Simulation summary

Within r²SCAN+rVV10, one Cu atom on free-standing monolayer 1H-MoSe2 with one Mo vacancy (where it lands) is found to have a Bader charge on the Cu atom of 0.49 e, a shortest Cu–Se interatomic distance of 2.40 angstrom and a shortest Cu–Mo interatomic distance of 2.96 angstrom.

Within DFT-r2SCAN, copper diffusion via vacancies in cubic molybdenum (Mo) (space group Im-3m, no. 229) (replacing molybdenum, with a molybdenum-site vacancy as its partner) is found to have a Bader charge on Cu at the saddle point of -0.44 e, a transition-state copper magnetic moment of 0.0 Bohr magnetons, a relaxation volume ΔV_rel at the transition state of -9.6 Å3 and a nearest copper-molybdenum distance at the transition state of 2.66 angstrom.

an Cu atom inserted into amorphous Ta3N5 (q = +1, mean over supercells) was studied in DFT-r2SCAN (remark: a learned potential made the glass), where its Cu Bader charge, transition-state configuration of migration equals 0.61 e, its net spin moment at the migration saddle point equals 0 Bohr magnetons, its first-neighbor distance of Cu at the saddle point for migration equals 1.93 angstrom and its strain energy of the glass at the transition state of migration equals 1.54 eV.

A surface Cu atom (bonded to 9 Cu, and to Al of the adsorbate; level with the adsorbate-free surface's top heavy atom) beside reacted AlH3(NEtMe2) (split into C4H13AlN (on Cu) and H (on Cu)) on pristine copper (111) substrate (adsorption density 1.14 nm⁻²) was studied in r²SCAN on r²SCAN+rVV10 geometries (remark: other products may be lower), where its net Bader charge of the copper atom in the ground state equals -0.07 e and its final-state partial charge on Cu from Bader analysis, including the charge of the core hole equals 0.43 e.

an extra Cu atom in amorphous Cu50Zr50 (relaxed from the largest voids, mean over sites) was studied in DFT-r2SCAN (remark: a learned potential made the glass), where its QB(Cu), relaxed site equals -1.33 e, its QTAIM atomic volume of Cu at the equilibrium position equals 18.2 Å3, its magnetic moment of Cu at its equilibrium site equals 0.0 Bohr magnetons and its relaxed NN distance around Cu equals 2.42 angstrom.

Within DFT-r2SCAN, an extra Cu atom in low-density amorphous SiO2 (net charge 0, mean of per-cell minimum-energy sites) (remark: the glass is a bond-switching model) is found to have a Bader charge on the Cu atom of 0.42 e and a net spin moment of 1 Bohr magnetons.

an interstitial Cu solute atom in organically modified silicate glass (SiCOH) with two methyl groups to every three Si (net charge +1, mean of per-cell minimum-energy sites) was studied in DFT-r2SCAN (remark: the glass is a bond-switching model), where its Bader charge on the Cu atom equals 0.73 e and its net spin moment equals 0 Bohr magnetons.

Cu on Si's site in TaSi2 (space group P6222) was studied in DFT-r2SCAN, where its Bader charge on Cu equals -0.32 e, its Cu site moment, m(Cu) equals 0.0 Bohr magnetons, its relaxation volume equals 1.2 Å3, its d_min(Cu-Si) equals 2.48 angstrom and its d_min(Cu-Ta) equals 2.66 angstrom.

Within r²SCAN+rVV10, single Cu atom on freestanding 1H-WS2 monolayer with an S divacancy formed by removing the top and bottom S atoms of one column (at its adsorption site) is found to have a Bader charge on the Cu atom of 0.13 e, a local magnetic moment on the Cu atom from Hirshfeld partitioning of 0.07 Bohr magnetons, a net spin moment of 1 Bohr magnetons and a shortest Cu–W interatomic distance of 2.57 angstrom.

Within DFT-r2SCAN, an Cu atom inserted into amorphous SnO2 (q = +1, mean over supercells) (remark: a learned potential made the glass) is found to have a Cu Bader charge, transition-state configuration of migration of 0.71 e, a net spin moment at the migration saddle point of 0 Bohr magnetons, a first-neighbor distance of Cu at the saddle point for migration of 1.81 angstrom and a strain energy of the glass at the transition state of migration of 2.04 eV.

Copper diffusion via vacancies in tetragonal molybdenum disilicide (MoSi2) (space group I4/mmm, no. 139) (replacing molybdenum, with a molybdenum-site vacancy as its partner) was studied in DFT-r2SCAN, where its Bader charge of Cu in the lowest-energy configuration equals -0.01 e, its magnetic moment of the copper atom in the minimum-energy configuration equals 0.0 Bohr magnetons, its relaxation volume in the lowest-energy state equals -2.9 Å3, its shortest Cu-Si distance in the lowest-energy state equals 2.53 angstrom and its shortest Cu-Mo distance in the lowest-energy state equals 3.12 angstrom.

Within r²SCAN+rVV10, single Cu atom on freestanding 1T-PtSe2 monolayer with two Se vacancies at nearest sites on opposite faces (at its adsorption site) is found to have a Bader charge on the Cu atom of 0.34 e, a local magnetic moment on the Cu atom from Hirshfeld partitioning of 0.09 Bohr magnetons, a net spin moment of 1 Bohr magnetons and a shortest Cu–Pt interatomic distance of 2.44 angstrom.

Within DFT-r2SCAN, an Cu atom inserted into amorphous Ga2O3 (q = +2, mean over supercells) (remark: a learned potential made the glass) is found to have a QTAIM charge of Cu at the start of migration of 1.15 e, a M_tot (initial state of migration) of 1 Bohr magnetons, a distance between Cu and the closest neighboring atom in the initial configuration for migration of 1.85 angstrom and a strain energy of the amorphous host at the initial state of the hop of 3.25 eV.

an extra Cu atom in OSG (SiCOH) in which one quarter of the bridges are CH2 (net charge -1, mean of per-cell minimum-energy sites) was studied in DFT-r2SCAN (remark: the glass is a bond-switching model), where its Bader charge on the Cu atom equals 0.24 e and its net spin moment equals 0 Bohr magnetons.

an Cu atom inserted into amorphous W2C (inserted into the largest voids, then relaxed, average over sites) was studied in DFT-r2SCAN (remark: a learned potential made the glass), where its QB(Cu), relaxed site equals -0.19 e, its QTAIM atomic volume of Cu at the equilibrium position equals 10.9 Å3, its magnetic moment of Cu at its equilibrium site equals 0.0 Bohr magnetons and its relaxed NN distance around Cu equals 2.06 angstrom.

Within DFT-r2SCAN, an Cu atom inserted into amorphous HfSiO4 (q = +1, mean over supercells) (remark: a learned potential made the glass) is found to have a Cu Bader charge, transition-state configuration of migration of 0.74 e, a net spin moment at the migration saddle point of 0 Bohr magnetons, a first-neighbor distance of Cu at the saddle point for migration of 1.98 angstrom and a strain energy of the glass at the transition state of migration of 0.67 eV.

an interstitial Cu atom in amorphous hydrogenated silicon nitride, a-SiN:H, containing 20 at.% H (net charge +1, mean of per-cell minimum-energy sites) was studied in DFT-r2SCAN (remark: the glass is a bond-switching model; the guest binds to a flaw of the glass in some cells), where its Bader charge on the Cu atom equals 0.59 e and its net spin moment equals 0 Bohr magnetons.

an extra Cu atom in amorphous La2Hf2O7 (charge +2, mean over cells' lowest sites) was studied in DFT-r2SCAN (remark: a learned potential made the glass), where its Bader charge on the Cu atom equals 1.08 e and its net spin moment equals 1 Bohr magnetons.

Copper incorporated on the nitrogen sublattice (Cu_N) in trigonal ditantalum nitride (Ta2N) (space group P-31m, no. 162) (energetically preferred site among the inequivalent ones) was studied in DFT-r2SCAN, where its Bader charge on Cu equals -1.51 e, its Cu site moment, m(Cu) equals 0.0 Bohr magnetons, its relaxation volume equals 12.9 Å3 and its d_min(Cu-Ta) equals 2.36 angstrom.

Within DFT-r2SCAN, an extra Cu atom in FSG dielectric (SiOF) (7% F) (q = +1, mean over supercells) (remark: the glass is a bond-switching model) is found to have a Cu Bader charge, transition-state configuration of migration of 0.76 e, a net spin moment at the migration saddle point of 0 Bohr magnetons, a first-neighbor distance of Cu at the saddle point for migration of 1.99 angstrom and a strain energy of the glass at the transition state of migration of 0.57 eV.

Copper diffusion via vacancies in cubic iridium (Ir) (space group Fm-3m, no. 225) (replacing iridium, with an iridium-site vacancy as its partner) was studied in DFT-r2SCAN, where its Bader charge on Cu at the saddle point equals 0.34 e, its transition-state copper magnetic moment equals 0.0 Bohr magnetons, its relaxation volume ΔV_rel at the transition state equals -4.5 Å3 and its nearest copper-iridium distance at the transition state equals 2.42 angstrom.

Within DFT-r2SCAN, an extra Cu atom in amorphous Ta2O5 (charge +2, mean over cells) (remark: a learned potential made the glass) is found to have a QTAIM charge of Cu at the start of migration of 1.23 e, a M_tot (initial state of migration) of 1 Bohr magnetons, a distance between Cu and the closest neighboring atom in the initial configuration for migration of 1.88 angstrom and a strain energy of the amorphous host at the initial state of the hop of 1.96 eV.

Within DFT-r2SCAN, an extra Cu atom in amorphous La2Si2O7 (charge 0, mean over cells' lowest sites) (remark: a learned potential made the glass; charge or spin leaves the guest in some cells) is found to have a Bader charge on the Cu atom of 0.28 e and a net spin moment of 1 Bohr magnetons.

Within r²SCAN+rVV10, one Cu adatom on freestanding monolayer h-BN with a single V_B, in-plane lattice expanded by 2% biaxially (at its adsorption site) is found to have a Bader charge on the Cu atom of 1.04 e, a local magnetic moment on the Cu atom from Hirshfeld partitioning of 0.83 Bohr magnetons, a net spin moment of 2 Bohr magnetons and a shortest Cu–N interatomic distance of 1.81 angstrom.